Computed values

| Formula | Symmetry | Case | Method | Remark | Result |
|---|---|---|---|---|---|
| HfO2 | Pca21 | Si on Hf's site next to interstitial O, charge +2, at a 3-fold site of O, C1 symmetry, atom: the defect's O with the shorter distance to its nearest O, with 1 O, 1 Si and 1 Hf as neighbours | DFT-r2SCAN | - | single-atom spring constant k_max along the stiffest direction with all other atoms clamped 33.8 eV/Å²; middle eigenvalue of the on-site force-constant matrix with all other atoms held fixed 18.6 eV/Å²; on-site force constant along the softest direction (all other atoms fixed) 5.60 eV/Å² |
| a-SiO₂ carrying 2.1 trimethylsilyloxy groups and 2.1 OH per square nanometre | - | Hf atom (bonded to 4 F, and to 2 O of the surface) of intact adsorbed HfF4, adsorbate coverage of 0.69 per nm² | r2SCAN+rVV10 | one small patch, and a learned potential made the glass; the surface is metastable, as it has a lower form | smallest bonded Hf–F distance 1.90 Å; Hf-F bond length (max) 1.97 Å; shortest Hf–O bond length to the surface 2.32 Å; longest Hf–O(surf) bond length 2.38 Å; vertical offset Δz from the highest non-H atom of the pre-adsorption surface -1.8 Å |